First-principles data

| Formula | Space group | Functional | Remark | net magnetization [Bohr magnetons per atom] |
|---|---|---|---|---|
| SrAg4Cd | Cmmm | DFT-r2SCAN | - | 0.0 |
| chalcopyrite cadmium tin arsenide | - | DFT-r2SCAN | - | 0.0 |
| Ca3Ga2Pd2 | Pbcm, #57 | DFT-r2SCAN | - | 0.0 |
| B4In3NdO12 | R32, #155 | DFT-r2SCAN | 4f moments left out | 0.0 |
| MgN2Ti | I4_1/amd, #141 | DFT-HSE06 | - | 0.0 |
| fergusonite LaNbO4 | C2/c | r²SCAN+rVV10 | - | 0.0 |
| P2PdSm2 | P6_3/mmc, #194 | DFT-r2SCAN | 4f moments left out | 0.0 |
| B2Nb2Ta | P4/mbm, #127 | DFT-r2SCAN | - | 0.0 |
| BaNi5Sb3 | Cmcm, #63 | DFT-r2SCAN | - | 0.0 |
| C2Er4O | R-3m, #166 | DFT-r2SCAN | 4f moments left out | 0.0 |
| Ga2Mg2S5 | P-3m1, #164 | r²SCAN+rVV10 | - | 0.0 |
| Zn2BeO3 | Cmc21 | DFT-HSE06 | - | 0.0 |
| SrZrO3 | Cmcm | DFT-HSE06 | - | 0.0 |
| tetragonal calcium titanate perovskite | - | DFT-HSE06 | - | 0.0 |
| Ru2Ta | I4/mmm, #139 | DFT-r2SCAN | - | 0.0 |
| IrPrSb | Pnma, #62 | DFT-r2SCAN | 4f moments left out | 0.0 |
| huntite-type B4Ga3O12Sm | - | DFT-r2SCAN | 4f moments left out | 0.0 |
| YAlN2 | Pna21 | DFT-HSE06 | - | 0.0 |
| BaCu2Sn2 | C2/m | vdW-DF-cx | - | 0.0 |
| Li2S3Zr | C2/m, #12 | r²SCAN+D4 | - | 0.0 |
| Y3MoO6 | Ia-3 | DFT-HSE06 | - | 0.0 |
| Sc3ZnC | Imma | DFT-r2SCAN | - | 0.0 |
| HgSb4Te7 | P-3m1 | HSE06+D3 | - | 0.0 |
| GeLi2O4Rb2 | P-1, #2 | r²SCAN+rVV10 | - | 0.0 |
| DyNbO6Ra2 | Fm-3m, #225 | DFT-r2SCAN | 4f moments left out | 0.0 |
| BaClS | Immm, #71 | r²SCAN+rVV10 | - | 0.0 |
| Al4CdSSb4 | R3m, #160 | DFT-r2SCAN | - | 0.0 |
| AlDyFe2 | P-3m1, #164 | DFT-r2SCAN | 4f moments left out | 1.1 |
| N3SrW | P1, #1 | r²SCAN+rVV10 | - | 0.0 |
| MnTi | Pm-3m, #221 | DFT-r2SCAN | the magnetic order is undecided | 0.5 |
| O8Ti3V | C222, #21 | r²SCAN+U | the magnetic order is undecided | 0.1 |
| Ba2ZnSi2O7 | C2/c | r²SCAN+U | - | 0.0 |